Computed values

When nickel disilicide (Fm-3m, #225) is calculated with RPBE + defect scattering theory (remark: not checked against measurements; this defect holds the excess only above a site fraction of about 1e-04 at 400 °C; the real crystal may never be dilute in its defects), the residual resistivity per at.% of excess Ni (dilute limit, with Ni on Si's site as the compensating defect) is 11.2 μΩ cm.